{"compound": "orthorhombic GeSSeSn", "space_group": "Pmc21, no. 26", "system": "ultrathin sheet, 1-layer", "method": "rev-vdW-DF2", "CBM effective mass [mₑ]": 0.54}
{"compound": "vanadium dioxide", "system": "(100)-cut slab, thickness ≈ 11 Å, Se substituted for the outermost O", "method": "WC", "computed bandgap [eV]": 0.00}
{"compound": "tetragonal FeLi2NiO4", "space_group": "I-4m2, no. 119", "system": "V_Li⁰ center (site 1 of 2), 32-atom simulation cell", "method": "PBE", "remark": "doubtful", "density of states within about 0.4 eV of the Fermi energy [states/eV per atom]": 0.479, "spin polarisation in the vicinity of the Fermi level [%]": -35.04, "net spin magnetisation per cell [μ_B]": 12.94}
{"compound": "In", "space_group": "Im-3m", "system": "(110) surface, 13.2 Å film", "lab value": "In (phase not stated): work function 4.12 eV (polycrystal or average over low-index faces)", "method": "LDA", "work function Φ [eV]": 4.17}
{"compound": "B11 CuTi(001) surface", "system": "thickness t = 17.8 Å", "method": "PBE", "average nearest-neighbor distance ⟨d_NN⟩ [angstrom]": 2.597, "film thickness measured between the outermost atomic centers [angstrom]": 15.88, "shortest interatomic contact [angstrom]": 2.565}
{"compound": "rhombohedral In2SSe", "space_group": "R3m, no. 160", "method": "rVV10", "computed bandgap [eV]": 0.35}
{"compound": "Cr3Si-type AlMo3", "system": "V_Al⁰ center, 32-atom supercell, Mo-rich conditions", "method": "PET-OMAD-S (machine-learned potential)", "formation energy [eV]": 3.16}
{"compound": "orthorhombic MgO4Zn3", "space_group": "Amm2, no. 38", "system": "V_O⁰ center (next to 1 Mg and 3 Zn), 32-atom simulation cell", "method": "PBEsol", "average outward displacement of the defect's nearest neighbors [angstrom]": -0.148, "greatest distance moved by any host atom [angstrom]": 0.270}
{"compound": "tetragonal Ge3LaRh(100) surface", "space_group": "I4mm, no. 107", "system": "thickness t = 6.6 Å", "method": "LDA", "work function Φ [eV]": 4.20}
{"compound": "chalcopyrite copper gallium diselenide(110) surface", "system": "thickness t = 6.0 Å", "method": "PBE", "surface energy γ [J/m^2]": 0.31}
{"compound": "Ge3Si", "space_group": "P63mc", "system": "(10-10) surface, 10.3 Å film, hydrogen-capped", "method": "LDA", "EA [eV]": 3.68}
{"compound": "hexagonal BCFe(10-10) surface", "space_group": "P63mc, no. 186", "system": "thickness t = 9.4 Å", "method": "PBE", "work function Φ [eV]": 4.19}
{"compound": "orthorhombic MoS4W", "space_group": "Pmmn, no. 59", "system": "ultrathin sheet, 1-layer", "method": "rev-vdW-DF2", "hole eff. mass (directional harmonic avg.) [mₑ]": 0.503}
{"compound": "orthorhombic AlGaInP3(010) surface", "space_group": "Imm2, no. 44", "system": "thickness t = 8.0 Å", "method": "PBE", "surface energy γ [J/m^2]": 0.70}
{"compound": "AuO2", "space_group": "I41/amd", "system": "(001) surface, 9.5 Å film", "method": "PBEsol", "surface energy γ [J/m^2]": 1.50}
{"compound": "trigonal Ge2Sc2Se5", "space_group": "P-3m1, no. 164", "system": "ultrathin sheet, 1-layer", "method": "HSE06", "computed minimum direct band gap [eV]": 1.336}